{"formula": "rock salt indium phosphide", "sg": "Fm-3m", "case": "uniaxial strain ∥ [110]: +2.4%", "xc": "LDA", "remark": "doubtful", "ΔE vs. the undeformed cell [meV/atom]": 3.119}
{"formula": "Mg2Cd4Se2S3Te", "sg": "Cm", "xc": "HSE06", "minimum first-shell distance around Se [Å]": 2.582, "longest Se bond length in the first coordination shell [Å]": 2.674}